SnPtU (10-10) surface (space group P-62m), d_slab = 6.3 Å | GGA-PBEsol | surface energy: 1.44 J/m^2
V4GeSiN2 (11-20) surface (space group P-6m2), d_slab = 5.9 Å | HSE12s (remark: doubtful: it includes the strain energy of another functional's geometry) | surface energy: 1.92 J/m^2
MoNbSi (0 0 1) surface (space group Pnma), d_slab = 8.0 Å | r2SCAN+rVV10 | surface energy: 2.81 J/m^2
WTaN (1 0 0) surface (space group P4/nmm), d_slab = 6.1 Å | GGA-PBEsol | surface energy: 3.63 J/m^2
Hf2CSb (11-20) surface (space group R-3m), d_slab = 6.8 Å | HSE (remark: doubtful: it includes the strain energy of another functional's geometry) | surface energy: 1.79 J/m^2
NbRb2Cl6 (1 1 1) surface (space group Fm-3m), d_slab = 23.0 Å | GGA-PBEsol | surface energy: 0.07 J/m^2
ZrHfC (11-20) surface (space group P3m1), d_slab = 4.9 Å | GGA-PBEsol | surface energy: 2.52 J/m^2
Ag3GeS4 (0 1 0) surface (space group Pmn21), d_slab = 13.6 Å | r²SCAN | surface energy: 0.19 J/m^2
RbNa2SbO4 (space group I-42m), (100) surface, 8.9 Å film | GGA-PBEsol | surface energy: 0.52 J/m^2
AgMgSr (1 0 0) surface (space group P4/nmm), d_slab = 9.1 Å | r2SCAN+SOC (remark: doubtful: it includes the strain energy of another functional's geometry) | surface energy: 0.63 J/m^2
AlGaPd6Ba2 (11-20) surface (space group R-3), d_slab = 13.3 Å | r²SCAN (remark: doubtful: it includes the strain energy of another functional's geometry) | surface energy: 1.09 J/m^2
IrLaGe2Si (1 0 0) surface (space group I4mm), d_slab = 8.8 Å | r2SCAN+SOC | surface energy: 1.14 J/m^2
Zn6RuCa2 (0001) surface (space group P-3m1), d_slab = 17.4 Å | r2SCAN+SOC | surface energy: 0.86 J/m^2
InAu3Sn3 (space group R-3), (10-11) surface, 13.1 Å film | SevenNet-0 (machine-learned potential) | surface energy: 0.21 J/m^2
NiTi2As (0 0 1) surface (space group P21/m), d_slab = 13.1 Å | r²SCAN | surface energy: 1.97 J/m^2
MgZn2O3 (space group Pmn21), (010) surface, 9.6 Å film | LDA (remark: doubtful: it includes the strain energy of another functional's geometry) | surface energy: 1.52 J/m^2
GaAgScLa (1 1 0) surface (space group F-43m), d_slab = 7.6 Å | HISS (remark: doubtful: it includes the strain energy of another functional's geometry) | surface energy: 1.07 J/m^2
Ag3Pt2Sc3 (10-10) surface (space group P-62m), d_slab = 12.5 Å | SevenNet-l3i5 (machine-learned potential) | surface energy: 1.34 J/m^2
AgTeSe4 (0 1 0) surface (space group P2/c), d_slab = 7.9 Å | optPBE-vdW (remark: doubtful: it includes the strain energy of another functional's geometry) | surface energy: 0.41 J/m^2
Zn2AuNi3 (1 1 0) surface (space group P4/mmm), d_slab = 7.9 Å | r²SCAN | surface energy: 1.58 J/m^2
CrWO4 (0 1 0) surface (space group Cmmm), d_slab = 13.4 Å | GGA-PBEsol (remark: not the ground state) | surface energy: 0.87 J/m^2
ScHfRhCo (space group F-43m), (110) surface, 8.9 Å film | optB86b-vdW (remark: doubtful: it includes the strain energy of another functional's geometry) | surface energy: 1.86 J/m^2
GaBiTe2 (space group R-3m), (10-10) surface, 7.6 Å film | r²SCAN | surface energy: 0.31 J/m^2
Ru3NbTaTi (1 1 0) surface (space group P4mm), d_slab = 4.3 Å | vdW-DF2 (remark: doubtful: it includes the strain energy of another functional's geometry) | surface energy: 1.83 J/m^2
InAu (10-10) surface (space group P63/mmc), d_slab = 14.9 Å | HISS+SOC (remark: doubtful: it includes the strain energy of another functional's geometry) | surface energy: 0.66 J/m^2
Sn2In2AuSb (11-20) surface (space group R-3m), d_slab = 5.4 Å | GGA-PBEsol | surface energy: 0.39 J/m^2
CuRh6Mg5 (0 0 1) surface (space group Immm), d_slab = 6.5 Å | r²SCAN | surface energy: 1.77 J/m^2
PtCu2Al (space group F-43m), (110) surface, 6.3 Å film | MACE-MPA-0 (machine-learned potential) | surface energy: 1.27 J/m^2
SrSbO2Cl (1 0 0) surface (space group Cmcm), d_slab = 8.5 Å | SevenNet-0+D3(BJ) (machine-learned potential) | surface energy: 1.07 J/m^2
B2PAs (1 1 0) surface (space group I-42d), d_slab = 11.5 Å | HISS (remark: doubtful: it includes the strain energy of another functional's geometry) | surface energy: 2.00 J/m^2
Al6PdLa2 (10-10) surface (space group P-3m1), d_slab = 15.7 Å | HSE (remark: doubtful: it includes the strain energy of another functional's geometry) | surface energy: 0.99 J/m^2
Sn2Ni4Sr (1 0 1) surface (space group I4/mcm), d_slab = 5.5 Å | SevenNet-l3i5 (machine-learned potential) | surface energy: 0.97 J/m^2